{"compound": "BaO", "system": "(10-10) film, about 8 Å thick, with Sr for the outermost Ba", "method": "PBEsol+SOC", "ionisation energy [eV]": 3.23}
{"compound": "La4CuZn", "space_group": "No. 123", "method": "MACE-MPA-0 (machine-learned potential)", "bulk modulus [GPa]": 33}
{"compound": "CaYPt4Sn2", "space_group": "P-6m2", "system": "Au substituting for Pt (next to 3 Ca, 4 Pt, 3 Sn and 1 Y), 1 in 16", "method": "DFT (PBEsol)", "D(E) averaged from about 0.4 eV below to about 0.4 eV above E_F [states/eV per atom]": 0.469}
{"compound": "A15 Ti3Pt", "system": "Mo atom occupying a Pt lattice site, substitution level 1/8", "method": "hybrid DFT (HSE06)", "ΔE_sub [eV]": 3.51}